DFT results

Q: What does RPBE give for H impurity at the coincidence-matched Ir(111)/Ta(110) (bcc) heterointerface (one solute atom per 0.77 nm², matched at 6:5 surface cells, rotated by 19.5°, Ta strained by 0.8% and -1.3%) (remark: the same calculation in r2SCAN missed its lab check; an idealized interface, with no sites tried inside the Ta; the conductor would break within itself first)?
A: The Rice-Wang embrittlement energy per solute atom, signed negative for embrittlers and positive for cohesion enhancers, solute ending up on the Ta fracture surface is -0.78 eV.

Q: What does PBEsol on r2SCAN geometries give for Ge migration by the vacancy mechanism in TaSi2 in P6222 (on Si's site, paired with a vacancy of Si) (remark: the same calculation in r2SCAN missed its lab check)?
A: The Q at fixed vacancy concentration is 0.69 eV.

Task: estimate the HSE06 ΔSCF on r2SCAN+rVV10 geometries result for a C atom (bonded to H, 2 C and Hf; one of 8 alike) of intact adsorbed Hf(MeCp)2Me(OMe) on hydroxylated monoclinic HfO₂ (-111) facet with 2.3 terminal OH and 2.3 μ-OH groups per nm² (coverage 0.76 per nm²) (remark: not checked against measurements).
Answer: core-level C 1s binding-energy shift (relative to C bonded to H, 2 C and Hf in gaseous Hf(MeCp)2Me(OMe), 1.41, 1.42 and 2.53 Å from its heavy neighbours) -0.24 eV

Q: What does transition-state theory on optB88-vdW//r2SCAN+rVV10 give for the reaction Hf(OtBu)4 → Hf(OtBu)3* + OtBu* (Hf(OtBu)4 = tetrakis(tert-butoxo)hafnium) at a full inhibitor layer of pyridine (bound by pyridine → C5H4N* + ½ H2; 4.7 per nm²), less one molecule per cell, on clean tungsten (110) surface (1.48 nm² cell, gas at 10 Pa) (remark: not checked against measurements; from a constrained structure, not a true saddle; the inhibitors move aside, over an unknown barrier; with estimated vibrations)?
A: The log10 of the surface reaction rate constant relative to the adsorbed state, k in s⁻¹, T = 250 °C is -25.9.

Task: estimate the a collision-limit estimate on ωB97M(2)//PBE0-D3(BJ) result for the gas-phase reaction AlCl(NH2)2 → AlCl(NH2) + NH2 (remark: not checked against measurements).
Answer: common logarithm of an upper bound on the high-pressure-limit rate constant in s⁻¹ at 200 °C -31.1, common logarithm of an upper bound on the high-pressure-limit rate constant in s⁻¹ at 300 °C -22.5 and common logarithm of an upper bound on the high-pressure-limit rate constant in s⁻¹ at 400 °C -16.5

Task: estimate the r2SCAN result for an O atom (bonded to 2 In and 2 Ga; 2.74 Å from the defect) at interstitial H (charge -1; as H on metal; nearest metals In at 1.9 Å, In at 2.3 Å, In at 2.7 Å, In at 3.2 Å and Ga at 3.4 Å) in amorphous In-Ga oxide (In:Ga = 1:1) (remark: not checked against measurements; a learned potential made the glass; usually not the lowest form at this charge; without the cell's charged background, about 0.2 eV higher per unit of positive charge; with the core hole its sign may differ).
Answer: initial-state O 1s core-level binding energy shift relative to the O average in the defect-free film 0.04 eV and initial-state O 1s core-level binding energy shift relative to the same atom in the defect-free structure -0.10 eV

Q: What does r2SCAN+rVV10 give for the HfI₄/amorphous SiO₂ adsorption system, dried surface with strained, exposed silicon and 1.4 free OH per nm² (coverage 0.69 per nm², intact) (remark: one small patch, and a learned potential made the glass; the surface is metastable, as it has a lower form; at best metastable, as a reacted form is lower in r2SCAN+rVV10)?
A: The deformation energy of the substrate is 0.19 eV, the adsorbate contribution to the deformation energy is 0.54 eV, the adsorbate-surface interaction energy E_int at the adsorbed geometry is -1.89 eV, the nonlocal vdW term of the adsorption energy is -0.58 eV, the zero-point energy change upon adsorption (ΔZPE) is 0.01 eV and the maximum harmonic frequency of the adsorbate is 208 cm^-1.

Task: estimate the r2SCAN result for an In atom (bonded to 5 O; to 6 O without the defect; 2.85 Å from the defect) at interstitial H (charge +1; as a hydroxyl; nearest metals Zn at 2.4 Å, Ga at 2.5 Å, In at 2.6 Å, In at 2.9 Å and Ga at 3.0 Å) in amorphous In-Ga-Zn-O (In:Ga:Zn = 3:2:1) (remark: such values missed their lab check, which had only other elements; a learned potential made the glass).
Answer: ¹¹⁵In NMR quadrupolar coupling parameter C_Q 190 MHz and η (EFG) 0.36

Task: estimate the r2SCAN result for P on Mo's site in Mo in Im-3m (remark: not checked against measurements).
Answer: relative formation energy of P (most stable site = 0) 0.00 eV

Task: estimate the harmonic transition-state theory on optB88-vdW//rev-vdW-DF2 result for the reaction CH3CH(CH3)NCHCNCH(CH3)CH3* → CH3CH(CH3)NCHCNC(CH3)CH3* + H* on Si-terminated NiSi2(111) (remark: the same calculation in rev-vdW-DF2 missed its lab check on barriers).
Answer: log10(k_f/s⁻¹) at 200 °C 7.0, log10(k_f/s⁻¹) at 300 °C 8.0, log10(k_f/s⁻¹) at 400 °C 8.8 and log10 of the reverse reaction rate per site in s⁻¹ at unit coverages and 300 °C 10.3

Task: estimate the ωB97M-V//ωB97X-D3(BJ) result for the gas-phase dissociation Ba(OH) → Ba + OH (remark: not checked against measurements).
Answer: 0 K bond dissociation energy 4.39 eV

Task: estimate the PBEsol on rescaled r2SCAN geometries result for cleavage fracture on (111) planes in RhAl in Pm-3m, cubic (cut between atomic planes 0.86 Å apart, with Al outermost on one side and Rh on the other) (remark: not checked against measurements).
Answer: Griffith work of fracture after relaxation in a 1×1 in-plane cell (both fracture surfaces together) 5.05 J m⁻², unrelaxed cleavage energy (total for both faces) 5.40 J m⁻² and peak cohesive stress in unrelaxed cleavage, approximated by the stress at r2SCAN's peak-stress opening 30.4 GPa

Task: estimate the PBEsol result for HfCo₂Si₂ in I4/mmm, tetragonal (remark: not checked against measurements).
Answer: (ħω_p,a)² 13.8 eV² and squared Drude plasma frequency (ħω_p)² along c 32.4 eV²

Q: What does r2SCAN+rVV10//rev-vdW-DF2 give for the reaction Al(CH3CH(CH2)CH3)2* + Ti(N(CH3)2)2Cl2* → Al(CH3CH(CH2)CH3)2Cl* + Ti(N(CH3)2)2Cl* on Al-terminated γ-TiAl(110) (remark: this method puts whole depositions too far uphill; the slab's lower magnetic state isn't used)?
A: The ΔE of reaction with adsorbates at infinite separation is 0.09 eV.

Q: What does r2SCAN-D4/SMD//B3LYP-D4 give for the aqueous cleavage of the Sn-O bond of Sn(CH3)(OH)2-OSn(OH)2CH3 (a cluster model of a tin-oxo resist) by F⁻ (3 further explicit waters, etchant at 1 mol/L, a path on which the metal first binds the new group) (remark: this method missed its lab check; includes the metal's uptake of water; the metal may hold too few waters; forms with a further bridge, which can be much lower, were left out)?
A: The G(reactant complex) − G(separated reactants) at 25 °C is 6.4 kJ/mol, the relative Gibbs energy ΔG of the intermediate (bond uncleaved, incoming non-water group bound to the metal, 25 °C, separated reactants as zero) is -40.4 kJ/mol, the free energy of the second transition state (Sn–O bond breaking) relative to the isolated reactants at 25 °C is -5.2 kJ/mol and the G_rel of the product complex (25 °C, reference: infinitely separated reactants) is -12.1 kJ/mol.

Q: What does HISS give for an O vacancy near the interface of amorphous HfO2 on amorphous InGaZnO4 (1.9 Å into the amorphous HfO2 from interface 1) (remark: one site in one model; shallow levels aren't counted; includes a wider rearrangement of the stack; a lower structure may be missing)?
A: The only stable charge state within the gap of amorphous InGaZnO₄ is 2 e.